amorphous In-Ga oxide (In:Ga = 1:2), Ga atom (with a share of the trapped electrons; neighbours O at 1.88, 1.99, 2.03 and 2.08 Å; nearest metal In at 2.74 Å; 1.72 Å from the defect) at an O vacancy (charge 0; the missing O was bonded to 1 In and 2 Ga; nearest metals In at 1.6 Å, Ga at 1.7 Å, Ga at 2.4 Å, Ga at 3.2 Å and Ga at 3.7 Å) by DFT-r2SCAN (remark: a learned potential made the glass) → number of s electrons gained within the atom's sphere on introducing the defect 0.09
amorphous In-Ga-Zn oxide (In:Ga:Zn = 3:1:1), In atom (with a share of the trapped electrons; neighbours O at 2.09, 2.15 and 2.17 Å; nearest metal Zn at 2.60 Å; 4.52 Å from the defect) at interstitial H (charge -1; as a hydroxyl; nearest metals Zn at 2.4 Å, In at 2.6 Å, Ga at 2.6 Å, In at 2.7 Å and In at 2.9 Å) by DFT-r2SCAN (remark: a learned potential made the glass; metals trap two of the electrons, and in HSE06 such forms are almost never as stable as charge +1; includes a lasting rearrangement of the glass) → number of s electrons gained within the atom's sphere on introducing the defect 0.15
amorphous Ga-Zn oxide (Ga:Zn = 1:1), Zn atom (with a share of the trapped electrons; neighbours O at 1.98, 1.98 and 2.28 Å; nearest metal Ga at 2.38 Å; 2.39 Å from the defect) at interstitial H (charge -1; as a hydroxyl; nearest metals Ga at 2.3 Å, Zn at 2.4 Å, Zn at 2.6 Å, Zn at 2.7 Å and Zn at 2.9 Å) by DFT-r2SCAN (remark: a learned potential made the glass; metals trap two of the electrons) → number of s electrons gained within the atom's sphere on introducing the defect 0.08
amorphous mixed oxide of indium, gallium and zinc in the atomic proportions 2:1:2, Zn atom (with a share of the trapped electrons; neighbours O at 1.95, 2.00 and 2.24 Å; nearest metal In at 2.56 Å; 4.37 Å from the defect) at interstitial H (charge -1; as a hydroxyl; nearest metals Zn at 2.4 Å, Zn at 2.5 Å, In at 2.7 Å, In at 2.9 Å and In at 3.0 Å) by DFT-r2SCAN (remark: a learned potential made the glass; it may ionize in a larger cell; metals trap two of the electrons, and in HSE06 such forms are almost never as stable as charge +1; includes a lasting rearrangement of the glass) → number of s electrons gained within the atom's sphere on introducing the defect 0.07
amorphous mixed oxide of indium, gallium and zinc in the atomic proportions 4:1:1, In atom (with a share of the trapped electrons; neighbours O at 2.12, 2.20, 2.28 and 2.36 Å; nearest metal In at 3.16 Å; 1.87 Å from the defect) at an O vacancy holding one H (charge -1; as H on metal; the missing O was bonded to 4 In; nearest metals In at 1.9 Å, In at 1.9 Å, In at 2.2 Å, In at 2.7 Å and In at 3.9 Å) by DFT-r2SCAN (remark: a learned potential made the glass; it may ionize in a larger cell; metals trap two of the electrons, and in HSE06 such forms are almost never as stable as charge +1) → number of s electrons gained within the atom's sphere on introducing the defect 0.16
amorphous Ga-Zn-O with Ga:Zn = 5:1, Ga atom (with a share of the trapped electrons; neighbours O at 1.84, 1.97 and 1.98 Å; nearest metal Ga at 2.41 Å; 3.88 Å from the defect) at interstitial H (charge -1; as a hydroxyl; nearest metals Ga at 2.4 Å, Ga at 2.6 Å, Ga at 2.7 Å, Zn at 3.0 Å and Ga at 3.2 Å) by DFT-r2SCAN (remark: a learned potential made the glass; metals trap two of the electrons) → number of s electrons gained within the atom's sphere on introducing the defect 0.14
a-Ga₂O₃, Ga atom (with a share of the trapped electrons; neighbours O at 1.87, 1.91 and 1.91 Å; nearest metal Ga at 2.49 Å; 1.65 Å from the defect) at an O vacancy holding one H (charge -1; as H on metal; the missing O was bonded to 3 Ga; nearest metals Ga at 1.4 Å, Ga at 1.7 Å, Ga at 2.1 Å, Ga at 3.1 Å and Ga at 3.5 Å) by DFT-r2SCAN (remark: a learned potential made the glass; metals trap two of the electrons) → number of s electrons gained within the atom's sphere on introducing the defect 0.10
amorphous In-Ga-Zn oxide (In:Ga:Zn = 1:1:2), Ga atom (with a share of the trapped electrons; neighbours O at 1.94, 1.98 and 2.00 Å; nearest metal Zn at 2.49 Å; 4.29 Å from the defect) at interstitial H (charge -1; as a hydroxyl; nearest metals Zn at 2.4 Å, Zn at 2.5 Å, Zn at 2.6 Å, Zn at 2.7 Å and In at 2.8 Å) by DFT-r2SCAN (remark: a learned potential made the glass; it may ionize in a larger cell; metals trap two of the electrons, and in HSE06 such forms are almost never as stable as charge +1) → number of s electrons gained within the atom's sphere on introducing the defect 0.18
amorphous mixed oxide of indium, gallium and zinc in the atomic proportions 2:3:1, Ga atom (with a share of the trapped electrons; neighbours O at 1.87, 1.91 and 1.94 Å; nearest metal Ga at 2.39 Å; 4.64 Å from the defect) at interstitial H (charge -1; as a hydroxyl; nearest metals Ga at 2.3 Å, Zn at 2.5 Å, In at 2.6 Å, Ga at 3.1 Å and In at 3.1 Å) by DFT-r2SCAN (remark: a learned potential made the glass; metals trap two of the electrons, and in HSE06 such forms are almost never as stable as charge +1; includes a lasting rearrangement of the glass) → number of s electrons gained within the atom's sphere on introducing the defect 0.14
amorphous In-Zn oxide (In:Zn = 1:2), Zn atom (with a share of the trapped electrons; neighbours O at 1.95, 2.01 and 2.05 Å; nearest metal In at 2.56 Å; 4.64 Å from the defect) at interstitial H (charge -1; as a hydroxyl; nearest metals Zn at 2.5 Å, Zn at 2.7 Å, In at 2.8 Å, Zn at 2.8 Å and In at 3.1 Å) by DFT-r2SCAN (remark: a learned potential made the glass; it may ionize in a larger cell; metals trap two of the electrons, and in HSE06 such forms are almost never as stable as charge +1; includes a lasting rearrangement of the glass) → number of s electrons gained within the atom's sphere on introducing the defect 0.08
amorphous Ga-Zn-O with Ga:Zn = 1:5, Zn atom (with a share of the trapped electrons; neighbours O at 1.90 and 1.94 Å; nearest metal Ga at 2.42 Å; 1.59 Å from the defect) at an O vacancy (charge 0; the missing O was bonded to 1 Ga and 3 Zn; nearest metals Zn at 1.6 Å, Ga at 1.6 Å, Zn at 2.4 Å, Zn at 2.4 Å and Ga at 3.2 Å) by DFT-r2SCAN (remark: a learned potential made the glass) → number of s electrons gained within the atom's sphere on introducing the defect 0.07
a-InGaZnO₄ (low density, 5.24 g/cc), Ga atom (with a share of the trapped electrons; neighbours O at 1.86, 1.89 and 1.95 Å; nearest metal Ga at 2.58 Å; 1.44 Å from the defect) at an O vacancy with one H 2.1 Å away (charge -1; as H on metal; the missing O was bonded to 2 Ga and 1 Zn; the metals nearest to the vacant site are Ga at 1.4 Å, Ga at 1.4 Å, Zn at 1.9 Å, Ga at 3.8 Å and In at 3.8 Å) by DFT-r2SCAN (remark: a learned potential made the glass; metals trap two of the electrons, and in HSE06 such forms are almost never as stable as charge +1) → number of s electrons gained within the atom's sphere on introducing the defect 0.11